Computed values

crystal, symmetry, method, atomic volume [Å3/atom]
LiMoSbO6, Pna21, r²SCAN, 12.4